Computed values

At the r2SCAN level, the V_Cu⁰ defect in CuHg₂BS₄ in I4̄ shows a vacancy-induced Δμ_tot of 0.00 Bohr magnetons. According to r2SCAN, the V_Zn⁰ defect in BaPd₂Zn₂ in I4/mmm has a vacancy-induced Δμ_tot of 0.00 Bohr magnetons. At the r2SCAN level, the V_O⁰ defect in pyrite-type IrO₂ shows a vacancy-induced Δμ_tot of -1.95 Bohr magnetons. According to r2SCAN, the V_N⁰ defect in BeAl₂SiN₄ in I4̄2m has a vacancy-induced Δμ_tot of 1 Bohr magnetons. According to r2SCAN, the V_N⁰ defect in wurtzite-derived Zn₃MoN₄ has a vacancy-induced Δμ_tot of 1 Bohr magnetons. At the r2SCAN level, the V_Hf⁰ defect in monoclinic HfO₂ in P2₁/c shows a vacancy-induced Δμ_tot of 0.00 Bohr magnetons. According to r2SCAN+rVV10, a neutral Te vacancy in InGa2Te3 in C2/m has a vacancy-induced Δμ_tot of 0.00 Bohr magnetons. At the r2SCAN level, the V_Hf⁰ defect in HfRh₂Sn₂ in I4/mmm shows a vacancy-induced Δμ_tot of 0.00 Bohr magnetons. At the r2SCAN level, the V_Mg⁰ defect in Mg₂Ag₅Al in P4/mmm shows a vacancy-induced Δμ_tot of 0.00 Bohr magnetons. According to r2SCAN+rVV10, the V_Se⁰ defect in InGeSe₃ in P3̄1m has a vacancy-induced Δμ_tot of 0.00 Bohr magnetons. At the r2SCAN level, the V_Sn⁰ defect in YRu₄Sn₆ in I4̄2m shows a vacancy-induced Δμ_tot of 0.00 Bohr magnetons. At the r2SCAN level, a neutral Bi vacancy in CaBi2O5 in Pbca shows a vacancy-induced Δμ_tot of 1 Bohr magnetons. According to r2SCAN, a neutral Fe vacancy in GdFe2Si2 in I4/mmm has a vacancy-induced Δμ_tot of -2.75 Bohr magnetons. At the r2SCAN level, the Vac_Ti⁰ defect in Ti₅VIr₆ in Immm shows a vacancy-induced Δμ_tot of 0.08 Bohr magnetons. At the r2SCAN+rVV10 level, the V_Bi⁰ defect in CaRhBi₂ in P4/nmm shows a vacancy-induced Δμ_tot of 0.01 Bohr magnetons. According to r2SCAN+rVV10, the V_Cd⁰ defect in MgCd₂ZnSe₄ in I4̄2m has a vacancy-induced Δμ_tot of 0.00 Bohr magnetons. According to r2SCAN+U, the V_Ni⁰ defect in MgNiGeO₄ in Imma has a vacancy-induced Δμ_tot of 2.2 Bohr magnetons. At the r2SCAN level, the V_C⁰ defect in cubic TaC shows a vacancy-induced Δμ_tot of 0.00 Bohr magnetons. At the r2SCAN+rVV10 level, the V_Cd⁰ defect in Ag₂CdGeTe₄ in I4̄ shows a vacancy-induced Δμ_tot of 0.00 Bohr magnetons. According to r2SCAN, the V_O⁰ defect in K₃NaW₂O₈ in C2/c has a vacancy-induced Δμ_tot of 0.00 Bohr magnetons. At the r2SCAN+rVV10 level, a neutral Cd vacancy in Cd4TeSe3 in I-42m shows a vacancy-induced Δμ_tot of 0.00 Bohr magnetons. At the r2SCAN level, the V_O⁰ defect in CaIr₂O₆ in P3̄1m shows a vacancy-induced Δμ_tot of 2 Bohr magnetons. According to r2SCAN, the V_Ca⁰ defect in CaNiIrSi₂ in I4̄m2 has a vacancy-induced Δμ_tot of 3.46 Bohr magnetons. At the r2SCAN level, the V_S⁰ defect in 2H-LiNbS₂ shows a vacancy-induced Δμ_tot of 0.00 Bohr magnetons. According to r2SCAN+U, the Vac_V⁰ defect in CrV₃O₆ in P1 has a vacancy-induced Δμ_tot of 1 Bohr magnetons. According to r2SCAN, the V_Mg⁰ defect in Mg₂Ir₅GeB₂ in P4/mbm has a vacancy-induced Δμ_tot of 0.00 Bohr magnetons. At the r2SCAN level, a neutral S vacancy in Li2PbGeS4 in I-42m shows a vacancy-induced Δμ_tot of 0.00 Bohr magnetons. At the r2SCAN level, the V_Se⁰ defect in kesterite Ag₂ZnSiSe₄ shows a vacancy-induced Δμ_tot of 0.00 Bohr magnetons. According to r2SCAN, the V_O⁰ defect in Sc₂Ir₂O₇ in Fd3̄m has a vacancy-induced Δμ_tot of 0.01 Bohr magnetons. At the r2SCAN level, a neutral Ni vacancy in half-Heusler TiNiSn in F-43m shows a vacancy-induced Δμ_tot of 0.00 Bohr magnetons. At the r2SCAN level, the V_O⁰ defect in InNb₃O₉ in P2₁ shows a vacancy-induced Δμ_tot of 0.00 Bohr magnetons. At the r2SCAN level, the V_Si⁰ defect in ZnSiSbP in I2₁2₁2₁ (remark: unsure) shows a vacancy-induced Δμ_tot of 0.00 Bohr magnetons.